DFT results

Compound, Space group, Theory, Wave-like tunneling fraction of the lattice thermal conductivity at 300 K from the Boltzmann transport equation with r2SCAN [%], κL anisotropy (max/min) at 300 K from the r²SCAN phonon BTE, "Worst-direction phonon thermal conductivity kph at 300 K (Boltzmann transport, r2SCAN) [W/(m·K)]", r2SCAN BTE mode-averaged phonon linewidth normalized by frequency at 300 K [%], "Lattice thermal conductivity (κxx + κyy + κzz)/3 at 300 K (r2SCAN, BTE) [W/(m·K)]"
PbSn2GeTe4, "Pm, No. 6", Boltzmann equation in r²SCAN+rVV10, 7.38, 4.10, 0.39, 2.39, 1.01